Computed values

We ran PBEsol on the O interstitial in zinc blende cadmium(II) telluride in F-43m, #216 (ground-state configuration along the migration path) (remark: a rival form or path lies close; not checked against measurements) and found that its lowest principal value of the elastic dipole (positive if it expands the crystal) (charge 0) is 2.3 eV, its middle principal value of the elastic dipole (positive if it expands the crystal) (charge 0) is 2.4 eV and its highest principal value of the elastic dipole (positive if it expands the crystal) (charge 0) is 6.1 eV.